Simulation summary

A (100) slab of YSbO<sub>3</sub> in No. 14 was studied in r2SCAN, where its H<sub>2</sub>O adsorption energy with the functional used in this calculation equals -0.16 eV.